Calculated properties

ZnCdS₂ (R3m) by WC → theoretical band gap 1.32 eV
Nb₃CN₂ (P6̄m2), (112̄0) face, 4.5 Å film by PBE → surface energy 2.77 J/m2
BiTl₂K (Fm3̄m), (110) face, 5.8 Å film by PBE (remark: doubtful) → work function 2.94 eV
Ge3SiO8 (C2/m), Sb substituting for Si, 1 in 4 by PBE (remark: doubtful: it includes the strain energy of another functional's geometry) → substitution energy 6.11 eV